Compound  Symmetry  Method  Electron work function [eV]
trigonal Ta3Sc6C8Br  P-3m1  r²SCAN, for its lowest face  4.31